Computed values

Compound & Symmetry & System & Functional & Remark & Result \\
\hline
tetragonal ordered Fe$_6$GaSi$_{0.5}$Ge$_{0.5}$ & No. 139 & - & PBEsol & - & mean density of states in a window of roughly ±0.4 eV centred on E$_F$ 0.939 states/eV per atom; DOS spin polarization near E$_F$ -10.66 %; maximum local spin moment 2.484 μ_B; orbital moment of the most magnetic element 0.042 μ_B; ΔE$_{mix}$ vs. P4/mmm Fe$_6$GaSi and P4/mmm Fe$_6$GaGe -0.321 meV/atom \\
trigonal Ba$_3$Sc$_2$ZrO$_9$ & No. 164 & Mg replacing Sc, 16.7% Mg & r2SCAN & - & mean density of states in a window of roughly ±0.4 eV centred on E$_F$ 0.872 states/eV per atom \\
monoclinic Cu$_2$HgPbS$_3$Se & No. 8 & - & PBEsol & - & mean density of states in a window of roughly ±0.4 eV centred on E$_F$ 0.373 states/eV per atom \\
trigonal TaSn$_3$S$_2$Se$_6$ & No. 156 & neutral S vacancy (next to 3 Ta), 36-atom cell & rev-vdW-DF2 & - & mean density of states in a window of roughly ±0.4 eV centred on E$_F$ 0.208 states/eV per atom \\
tetragonal AuAg$_2$Sn & No. 123 & Cd replacing Sn, 1 in 8 & HSE06 & - & mean density of states in a window of roughly ±0.4 eV centred on E$_F$ 0.261 states/eV per atom \\
tetragonal InBi & No. 129 & P replacing Bi, 1 in 16 & HSEsol & - & mean density of states in a window of roughly ±0.4 eV centred on E$_F$ 0.242 states/eV per atom \\
orthorhombic Nb$_3$VAu$_2$ & No. 38 & - & LDA & - & mean density of states in a window of roughly ±0.4 eV centred on E$_F$ 0.750 states/eV per atom \\
hexagonal Au$_5$Cu & No. 189 & Zn replacing Au (next to 9 Au and 3 Cu), 1 in 30 & HSE06 & doubtful: the average over energy may be far from the value at the Fermi level itself, and can even change the other way & mean density of states in a window of roughly ±0.4 eV centred on E$_F$ 0.259 states/eV per atom \\
YRuRh2C & P4/mmm & neutral Y vacancy, 30-atom cell & HSE06 & doubtful: the average over energy may be far from the value at the Fermi level itself, and can even change the other way & mean density of states in a window of roughly ±0.4 eV centred on E$_F$ 0.495 states/eV per atom \\
triclinic In$_5$AlN$_5$As & No. 1 & - & HSE06 & - & mean density of states in a window of roughly ±0.4 eV centred on E$_F$ 0.051 states/eV per atom \\
cubic PtPdAuBi & No. 216 & neutral Au vacancy, 32-atom cell & PBEsol & - & mean density of states in a window of roughly ±0.4 eV centred on E$_F$ 0.448 states/eV per atom \\
triclinic Co$_6$PtNi$_2$Al$_3$ & No. 2 & Pd replacing Ni, 1 in 4 & LDA & - & mean density of states in a window of roughly ±0.4 eV centred on E$_F$ 1.208 states/eV per atom; DOS spin polarization near E$_F$ -46.13 %; total spin moment per cell 15.58 μ_B; maximum local spin moment 1.209 μ_B \\